DFT-HSE06 predicts that ZrN [P-62m] has a calculated band gap of 0.0 eV. In experiments on ZrN (phase not stated), the band gap is 0 eV (metallic, no gap). DFT-HSE06 predicts that Al2In [Pmmn, orthorhombic] has a calculated band gap of 0.0 eV. DFT-HSE06 predicts that KCl3 [R-3m] has a calculated band gap of 4.0 eV. r2SCAN+SOC gives BaAgGaSn2 [I4mm, tetragonal] a calculated band gap of 0.0 eV. DSH gives KAlS2 [I-42d, tetragonal] a calculated band gap of 5.9 eV. DD-r2SCANH gives CsHO [Cmc2_1, orthorhombic] (biaxial ε_∥ = -1.5%, (001) plane) a calculated band gap of 7.5 eV. DFT-HSE06 gives Mg2SnS3 [P-3m1] a calculated band gap of 1.5 eV. DFT-HSE06 predicts that ordered AlP0.5As0.5 [P3m1, trigonal] (biaxial ε_∥ = +1.2%, (0001) plane) has a calculated band gap of 2.4 eV. HISS gives In5N2PAs2 [R3m, rhombohedral] (under biaxial strain of +2.4% in the (0001) plane, other dimensions fixed) a calculated band gap of 0.0 eV. DFT-HSE06 predicts that Ni2Ga2Sn [P-3m1] (-4.5% biaxial strain in the (0001) plane) has a calculated band gap of 0.0 eV. r2SCAN+rVV10 gives Co2NiAl [P4/mmm, tetragonal] a calculated band gap of 0.0 eV. PBE0 gives Sr2CN2I2 [C2/m, monoclinic] (lattice fixed to that of Ba2CN2I2) a calculated band gap of 5.1 eV.